Simulation summary

Calculations on Cs2Cd3Te4 in Ibam with r²SCAN+rVV10 yield a magnetic moment of 0.0 μB per atom.
With r²SCAN+U, we obtain for Cu11O26V6 in P-1 (remark: not an altermagnet) a maximum spin polarization of the current over all directions of 0.00 %, a largest altermagnetic band splitting of 0.00 eV and an average altermagnetic spin splitting of 0.000 eV.
Calculations on Ga2Mg3O4 in C2/m with DFT-r2SCAN yield a heat of formation of -2.3 eV/atom.
Calculations on Ba5Ir2O10 in C2221 with DFT-r2SCAN yield a bulk modulus B0 of 67 GPa.
Calculations on Cd2TeSe in R3m (reaction: release_Se) with the RPA on a reaction (on r²SCAN's orbitals) yield an energy cost of releasing solid selenium (RPA) of 1.36 eV per Se atom.
Calculations on Ni2Te2V in P4mm with DFT-r2SCAN yield a heat of formation of -0.2 eV/atom.
Calculations on BrI2La2 in C2/m with DFT-HSE06 yield a calculated band gap of 0.6 eV.
Calculations on CoNiS4 in P21/c (j: 0.1, double counting: fixed, bands: r2scan, kelvin: 600) with r²SCAN+DMFT at 600 K with J = 0.1 eV and a fixed double counting, paramagnetic yield a paramagnetic DMFT band gap of 0.0 eV and a max. long-lived local moment mz (DMFT, PM phase) of 0.50 Bohr magnetons.
With DFT-r2SCAN, we obtain for TiCr3B8 in R3m (no spin) a calculated density of 5.11 g/cm³, a cohesive energy of the solid of 5.88 eV/atom and a Fermi-level density of states of 0.365 per eV per atom.
With DFT-r2SCAN, we obtain for the (101) surface of Mo4CH2 in Pbam an E_vac − EF of 4.3 eV.
With DFT-r2SCAN, we obtain for LaMo3N5 in P4/mmm a cell volume per atom of 12 Å3/atom.
Calculations on Ge3As2Se3 in C2 with r²SCAN+rVV10 yield a cell volume per atom of 25 Å3/atom.
With DFT-HSE06, we obtain for Be5O24Si6Zn7 in P1 a calculated direct band gap of 5.65 eV and an E_compound − E_competing phases of 37 meV per atom.
Calculations on half-Heusler NiSbSc(100) surface in F-43m (ISPIN = 1) with DFT-r2SCAN (remark: may be polar) yield a surface energy of 1.6 J/m2.
With DFT-r2SCAN, we obtain for MgN3Re in Cc a cell volume per atom of 19 Å3/atom.
Calculations on C14 Mn2Ti with DFT-r2SCAN yield a highest zone-centre vibrational wavenumber excluding the longitudinal-optical (LO) shift of 373 cm⁻¹.
Calculations on ZnNbN in P3m1 (no spin) with DFT-r2SCAN yield a calculated density of 7.55 g/cm³, a cohesive energy of the solid of 4.98 eV/atom and a Fermi-level density of states of 0.252 per eV per atom.
Calculations on AsMn2Te in P-6m2 with DFT-r2SCAN yield a gravimetric F2 uptake in the first step of 12.2 %.
With DFT-r2SCAN, we obtain for Ba2O7Ru2 in Ima2 a calculated band gap of 0.2 eV.
With DFT-r2SCAN, we obtain for FeTa4W in P-3m1 a maximum local moment m_max of 2.11 Bohr magnetons, a spontaneous magnetization of 0.00 T, a magnitude of the spin polarization at the Fermi level of 0.00 % and a FM stabilisation energy against the most favourable competing order of -32 meV per magnetic atom.
Calculations on FeGa6La2 in Fm-3m with DFT-r2SCAN yield a bulk modulus B0 of 76 GPa.
Calculations on Ga5Ge2 in Pnma (ISPIN = 1) with DFT-r2SCAN yield a calculated band gap of 0.6 eV.
Calculations on RhSiYZn in Cmcm with DFT-r2SCAN yield a cell volume per atom of 18 Å3/atom.
With DFT (LDA), we obtain for Co8Pd in I4/mmm (compare: mixture) a V_LDA of 10.60 Å3/atom, a LDA formation energy of 0.056 eV/atom and a largest atomic magnetic moment in the local density approximation of 1.65 Bohr magnetons.